{"compound": "monoclinic NaOH", "space_group": "P21/m", "system": "+2% biaxial strain in the (001) plane", "method": "r²SCAN", "energy relative to the unstrained cell [meV/atom]": 2.712, "mean in-plane stress, positive in tension [GPa]": 1.993}
{"compound": "WN", "space_group": "P63mc", "method": "optB88-vdW", "calculated band gap [eV]": 0.00}